Simulation summary

At the r2SCAN level, Hg2GeSiP4 (space group I-4) shows an aa component of the lattice thermal conductivity tensor at 300 K (BTE with r2SCAN force constants) of 2.63 W m-1 K-1, a BTE-calculated b-direction phonon thermal conductivity κ_ph at 300 K in r2SCAN of 2.63 W m-1 K-1, a κ_L along c at 300 K (r2SCAN-BTE) of 2.31 W m-1 K-1, a cutoff MFP giving half of the total lattice thermal conductivity at 300 K by the BTE with the r2SCAN meta-GGA of 80.3 nm, an isotopically pure average lattice thermal conductivity at 300 K (r2SCAN, BTE) of 2.58 W m-1 K-1 and a relative weight of four-phonon processes in the scattering of heat-conducting phonons at 300 K (r2SCAN Boltzmann transport) of 25.8 %.